fluorinated MgO(111), with 13.1 bridging F per nm², recoil ejection of MgF3 from the surface, collective kick of the MgF₃ unit (shared ligands in) along the surface normal, outward, 3 Mg–O and 6 F–Mg bonds to the surface, Mg at −0.96 Å relative to the highest atom, 0.91 nm² cell, 0 K by r2SCAN molecular dynamics (remark: not checked against measurements; it probably comes clear as an ion, and the cost of making it neutral is counted) => outward kinetic energy left to the MgF3 once it has escaped (estimated after a recoil of 19.11 eV) 1.10 eV